With ωB97M-V//r²SCAN+rVV10, we obtain for EtNH2 adsorbed on α-quartz SiO2(0001) with 9.7 geminal silanols per nm² (coverage 0.70 per nm², intact) (remark: the same calculation in r2SCAN+rVV10 missed its lab check) an adsorption energy E_ads (negative = exothermic) of -0.68 eV.
Calculations on the reaction Si-O + HF → Si-F + H-O of one molecule with one Si-O bond in organosilicate glass (SiCOH) with two methyl groups to three Si (modelled as Si27C18O45H54) (mean over 3 typical bonds) with r²SCAN+rVV10 (remark: barely checked against measurements; the glass is a bond-switching model; probably about 0.2 eV too low, to judge by coupled cluster on molecules) yield a transition state energy ETS (referenced to the free gas and pristine glass) of 0.89 eV and a ΔE‡ relative to the molecule's lowest minimum beside the bond of 1.11 eV.
With scalar-relativistic PBE0, we obtain for a single gas-phase pair of neutral Si and Rb atoms (lowest electronic state found, relative to the separate atoms) (remark: not checked against measurements) an interaction potential at an internuclear distance of 0.2 Å of 9744.5 eV, an interaction potential at an internuclear distance of 0.25 Å of 6034.3 eV, an interaction potential at an internuclear distance of 0.3 Å of 3925.2 eV, an interaction potential at an internuclear distance of 0.35 Å of 2685.8 eV, an interaction potential at an internuclear distance of 0.4 Å of 1924.6 eV and an interaction potential at an internuclear distance of 0.45 Å of 1428.1 eV.
Calculations on the gas-phase dissociation Ru(C6H6)(C4H6)⁺ → Ru(C4H6)⁺ + C6H6 (ligand: butadiene) with ωB97M-V//ωB97X-D3(BJ) (remark: not checked against measurements) yield a dissociation energy D_0 of 3.00 eV.
Calculations on gaseous HfH2Cl⁻ (singlet, anion of: chlorodihydridohafnium) with B2GP-PLYP-D3(BJ)//ωB97X-D3(BJ) yield a ΔE(singlet → triplet) excluding zero-point energy of 0.21 eV.
With ωB97M-V//r²SCAN+rVV10 with a CCSD(T) cluster correction, we obtain for the etch step (*Si)Si(OH)3 + H2O(g) + NH3(g) → *SiH + NH3(g) + Si(OH)4(g) (H2O breaking the last Si-Si back bond, with NH3 as the proton's relay; once the site has reacted with 2 H2O) on Si(100) 2×1 with both atoms of every dimer bearing one H (1.18 nm² cell) (remark: not checked against measurements) a total adsorption energy of both molecules before reaction, negative if bound of -0.92 eV, a ΔE (separated reactants → separated products) of -1.10 eV, a ΔE from separated reactants to adsorbed products, prior to desorption of -1.80 eV and an energy change on desorption of both gaseous products of 0.70 eV.
Calculations on a freestanding (100) thin film (t = 0.63 nm) of Mo (molybdenum) (space group Im-3m) (4 atomic layers, 300 K, current along [011]) with PBEsol + non-self-consistent spin-orbit coupling on rescaled r²SCAN geometries (remark: not checked against measurements; functionals differ widely on its moments) yield a G_ball/W (ΔEF = -0.2 eV) of 9.87 G₀/nm, a G_ball/W (ΔEF = -0.1 eV) of 11.4 G₀/nm, a G_ball/W (ΔEF = +0.1 eV) of 8.00 G₀/nm and a G_ball/W (ΔEF = +0.2 eV) of 7.25 G₀/nm.
Calculations on Ru(EtCp)2 adsorbed on fluorinated β-Ga2O3(010), with 2.9 terminal F and 8.7 bridging F per nm² (coverage 0.73 per nm², intact) with rev-vdW-DF2//r²SCAN+rVV10 (remark: not checked against measurements; the surface is metastable, as it has a lower form; a bond of the surface opens) yield an adsorption energy E_ads (negative = exothermic) of -1.61 eV.
Calculations on an F atom (in F3S; bonded to S; one of 3 alike) of reacted SF6 (split into F3S (on Rh) and 3 × F (on Rh)) on pristine Rh(111) (coverage 1.01 per nm²) with RPBE ΔSCF on r²SCAN+rVV10 geometries (remark: its lab check passed, but had no case like this; other products may be lower) yield a F 1s BE (vs. EF, one-point calibration to experiment) of 685.82 eV.
With harmonic transition-state theory on RPBE//rev-vdW-DF2, we obtain for the reaction Ni(CH3N(CH2)CH2CH2N(CH3)CH3)* → Ni* + CH3N(CH2)CH2CH2N(CH3)CH3* on Ni/Si-terminated NiSi(111) (remark: the surface itself rearranges) a log10(k1/s⁻¹), forward step, T = 200 °C of 2.3, a log10(k1/s⁻¹), forward step, T = 300 °C of 4.1 and a log10(k1/s⁻¹), forward step, T = 400 °C of 5.4.
Calculations on the coherent twin interface on the (111) plane in ZnS (zinc(II) sulfide) (space group F-43m) (a rotation twin, under 2% compressive biaxial strain in the plane) with LDA on r²SCAN geometries yield a fault-induced potential step ΔV (electron potential energy), crossing towards the cation face of -0.007 eV.
Calculations on an In atom (bonded to 6 O at 2.14 to 2.37 Å) in a-In–Ga–Zn–O with cation ratio In:Ga:Zn = 3:1:2 (defect-free, quenched sample 5) with r²SCAN (remark: such values missed their lab check, which had only other elements; a learned potential made the glass; the sign means little, as η is near 1) yield a quadrupole coupling constant C_Q of ¹¹⁵In of -183 MHz and a quadrupole asymmetry parameter η of 0.94.
Calculations on ion-pair production in the gas phase (e + CI4 → CI3⁺ + I⁻ + e) with B2GP-PLYP-D3(BJ)//ωB97X-D3(BJ) (remark: not checked against measurements) yield a thermochemical threshold Eth(0 K) of 6.10 eV.
Calculations on the vacancy–H complex (V_{O}–H_{i}) in Si2N2O (disilicon dinitride oxide) (space group Cmc21) (charge -2, spin 1/2, about C1 symmetry) with PBEsol on HSE06 geometries yield a sum of H atomic spin populations of 0.04 electrons, a sum of N atomic spin populations of 0.26 electrons, a sum of O atomic spin populations of 0.08 electrons and a sum of Si atomic spin populations of 0.62 electrons.
Calculations on wurtzite GaN with Mg on 8.33% of the cation sites and Si on 8.33% of the cation sites ((0001) film at -2% biaxial strain, one quasi-random Ga40Mg4Si4N48 cell) with DFT-LDA (remark: not checked against measurements) yield an ε⊥^S (static, E ⊥ c) of 9.27 and a κ33 (static, fixed strain) of 10.56.
Calculations on the initial uptake of (cyclopentadienyl)tris(dimethylamido)hafnium after the inhibitor 2,2,6,6-tetramethyl-3,5-heptanedione (enol) (100 Pa; a full layer wherever it stays) on pair of bare Ru(0001) and, as its reference, amorphous HfO2 with 6.7 OH/nm² (precursor at 10 Pa) with transition-state theory on r²SCAN+rVV10 (no better than guessing on published processes) (remark: this method missed its lab check on sticking probabilities; first steps on ideal surfaces, not a film's selectivity; one patch of a glass that a learned potential made; this approach missed its lab check on selectivity; uptake on Ru(0001) is rough) yield a log10(R_Ru(0001)/R_HfO2) for uptake at 150 °C of 28.5.
Calculations on random vacancies on the Al sublattice of Al3Ti (titanium trialuminide) (space group I4/mmm) (D022 structure, 3.1 per 100 lattice sites, or 4% of the Al sites) with GGA-PBEsol yield a Fermi-level DOS per atom of 0.54 states/(eV atom).
With r²SCAN+rVV10 with HSE06 band edges, we obtain for N-site Cl (Cl_{N}) in h-boron nitride (remark: a charge may not be stable; the host's gap may be too narrow) a (0/+) donor level above the valence band of 2.12 eV and a (0/+) donor level below the conduction band of 3.40 eV.
With transition-state theory on optB88-vdW//r²SCAN+rVV10, we obtain for the reaction O-H* + Ru(acac)2(CO)2 → O-Ru(acac)(CO)2* + Hacac (Ru(acac)2(CO)2 = bis(acetylacetonato)dicarbonylruthenium) on β-Si3N4(0001) surface with OH and NH densities of 6.0 and 6.0 nm⁻², respectively (1.50 nm² cell, gas at 10 Pa) (remark: r2SCAN+rVV10 missed its lab check on sticking probabilities; the saddle may be that of another motion; the slab has a lower form) a log10 of the net rate per site in s⁻¹ at 150 °C, ignoring competing reactions of -4.7, a log10 of the net rate per site in s⁻¹ at 250 °C, ignoring competing reactions of -3.8, a log10 of the net rate per site in s⁻¹ at 350 °C, ignoring competing reactions of -3.5 and a log10 of the net rate per site in s⁻¹ at 450 °C, ignoring competing reactions of -3.3.
With optB86b-vdW on r²SCAN geometries, we obtain for Si dissolved in RuAl (ruthenium aluminide) (space group Pm-3m) (rich limits set by the pure elements or spontaneous vacancies, ignoring other compounds) (remark: the same calculation in r2SCAN missed its lab check; this route is in doubt) an equilibrium activation energy for diffusion by the Ru vacancy mechanism, relative to its most stable site (Ru-rich limit) of 4.97 eV, an activation energy for Al-vacancy-mediated diffusion at equilibrium under Ru-rich conditions, referenced to the most stable site of 5.36 eV, an activation energy for Ru-vacancy-mediated diffusion at equilibrium under Al-rich conditions, referenced to the most stable site of 1.37 eV and an equilibrium activation energy for diffusion by the Al vacancy mechanism, relative to its most stable site (Al-rich limit) of 6.79 eV.
Calculations on the gas-phase reaction SbH2Ph → SbH + C6H6 with r²SCAN-D4//PBE0-D3(BJ) (remark: not checked against measurements; the products need a change of spin) yield a ΔH‡ (298 K), one step of 128.6 kJ/mol.
Calculations on SiHOH adsorbed on Ru/Si-terminated CsCl-type RuSi(110) with rev-vdW-DF2 yield a net adsorbate charge (Bader partitioning of the electron density) of 0.44 e, a work function change upon adsorption at one adsorbate per 0.97 nm² of -0.59 eV and a harmonic ν_max of the adsorbate of 3695 cm⁻¹.
Calculations on a surface Ru atom (bonded to 2 H and 9 Ru; level with the adsorbate-free surface's top heavy atom) beside reacted O3 (split into H2O2 (with H2 from the slab, on Ru) and O (on Ru)) on 1 ML H(fcc)/Ru(0001) (coverage 0.99 per nm²) with r²SCAN on r²SCAN+rVV10 geometries (remark: other products may be lower) yield a Bader effective charge of ruthenium in the ground state of 0.10 e and a QTAIM charge of Ru in the presence of the core hole, including the hole's charge of -0.21 e.
With transition-state theory on optB88-vdW//r²SCAN+rVV10, we obtain for methanesulfonic acid adsorbed on bare W(110) surface (1.13 nm² cell, gas at 10 Pa) (remark: not checked against measurements; a lower, reacted state exists) a log10 of the equilibrium fractional coverage by the intact molecule at 250 °C, ignoring reactions of -3.0.